Computed values

HSE06 gives tetragonal CaCuPtSi2 (I-4m2) a density of states N(E) averaged over approximately E_F ± 0.2 eV of 0.349 states/eV per atom. r2SCAN gives tetragonal Cs2PbCl2At2 (I4/mmm) (+1% [110] uniaxial strain) an average strain perpendicular to the loading direction of -0.283 %. PBEsol predicts that ZrV3C4 (Pm-3m) (on the lattice of TaV3C4) (remark: without LO-TO splitting) has a maximum zone-center phonon frequency (no LO-TO splitting) of 843 cm^-1. PBEsol gives Zn2HgAsI3 (Pm) (+2.4% biaxial strain in the (010) plane) a volume per atom of 34.7 Å3/atom. PBEsol predicts that rhombohedral NaLuPo2 (R-3m) (uniaxial strain ∥ [11-20]: +2.4%, transverse dimensions constant) has a theoretical direct band gap of 1.196 eV. SCAN+rVV10 predicts that monoclinic Sr3Mg2CoO6 (C2) has a maximum local spin moment of 2.551 Bohr magnetons. LDA gives rhombohedral Ga2Al3As4Sb (R3m) (remark: doubtful: it includes the strain energy of another functional's geometry) a ΔE_f of -0.31 eV atom⁻¹. r2SCAN+rVV10 predicts that tetragonal TlInCd2F4Cl2 (I4mm) has a conduction-band effective mass of 0.58 m₀.